Computed values

r2SCAN predicts that LaAgO2 (space group R-3m) (remark: without LO-TO splitting) has a highest optical phonon frequency at Γ of 575 cm^-1.

HSE06 gives Ag2 Se4 Si1 Sr1 (space group I222) a calculated Eg^dir of 1.35 eV.